According to PBE0@PBE, rhombohedral Al$_2$O$_3$ in R3m has a calculated band gap of 6.39 eV. Experimentally, Al2O3 (phase not stated) has a band gap of 9.0 eV.
At the DFT (PBEsol) level, trigonal AlGaN$_2$ in P3m1 (P3m1 order with 33% unlike pairs) shows a lattice constant a of 3.147 Å, a lattice constant c of 15.28 Å, a density of 4.740 g/cm³ and a mean distance to the nearest neighbour of 1.911 Å.
According to RPBE, cubic InAgAu in F-43m has a density of states within about 0.2 eV of the Fermi level of 0.427 states/eV per atom.
According to r2SCAN+D3(BJ), beta-SiBr$_4$ (-1.5% uniaxial strain along [001]) (remark: doubtful) has a hole mass (harmonic mean over directions) of 2.809 m_e.
At the DFT (PBE) level, ScSi3 in Pm-3m (on the lattice of ScGa3) (remark: doubtful) shows a density of states within about 0.2 eV of the Fermi level of 0.471 states/eV per atom and a mean Fermi velocity of 6.941 10⁵ m/s.
According to DFT (PBE), orthorhombic InCd in Pmmn (-3% biaxial strain in the (001) plane) (remark: doubtful) has a mean Fermi velocity of 11.54 10⁵ m/s.
At the r2SCAN+D3(BJ) level, Lu4O3Te3 in Cm (remark: doubtful: it includes the strain energy of another functional's geometry) shows an energy of formation of -2.73 eV per atom.
According to PBE+U, Eu2Cr2MoSi4 in P21/c has a largest spin moment on one atom of 6.680 μB.
At the r2SCAN meta-GGA level, LuSi in Cmcm shows a lowest optical phonon at the zone centre (negative if imaginary) of 111.8 cm⁻¹.
According to vdW-DF-cx, trigonal Zn$_5$SnS$_6$ in P3m1 (remark: doubtful: the gap is so narrow that the bands may be inverted) has a hole mass (harmonic mean over directions) of 0.547 m_e.
According to r2SCAN meta-GGA, monoclinic Ga$_2$PAs in Cm (-3% biaxial strain in the (100) plane) has a lattice constant a of 13.15 Å, a lattice constant b of 3.811 Å, a lattice constant c of 10.78 Å, a density of 4.960 g/cm³, a mean distance to the nearest neighbour of 2.347 Å and a shortest distance from P to its first shell of neighbours of 2.324 Å.
According to DFT-LDA, monoclinic SnGeSe$_2$ in Pm (+2.4% shear strain between [001] and [010]) has an energy relative to the unstrained cell of 0.608 meV/atom and a shear stress of 0.335 GPa.